Simulation summary

1. regular O atom (as a self-trapping site) near the interface of amorphous HfO2 on amorphous InGaZn4O7, distance to interface 1 = 3.7 Å, in a-HfO₂, Hf coordination number 2: HSE06 (remark: one site in one model; a metastable level; this method missed its lab check; includes rebonding) vertical charge transition level above the VBM of amorphous InGaZn₄O₇ (charge +1 → 0) 2.80 eV, relaxation energy after the vertical transition from charge +1 to 0 1.70 eV, mass-weighted displacement ΔQ between charge states +1 and 0 7.4 amu^½ Å
2. interstitial-type Ag defect near the boundary of non-crystalline Al₂O₃ on non-crystalline InGaZn₄O₇, 0.1 Å from interface 1 on the a-InGaZn₄O₇ side, q = +3: 4 O neighbours, q = +1: 4 O + 1 Zn neighbours: HSE06 (remark: one site in one model; the glass itself may hold the carrier; not converged with the cell's size; its depth differs with its charge; includes rebonding) vertical charge transition level above the VBM of amorphous InGaZn₄O₇ (charge +3 → +2) 1.99 eV, relaxation energy after the vertical transition from charge +3 to +2 1.44 eV, mass-weighted displacement ΔQ between charge states +3 and +2 7.6 amu^½ Å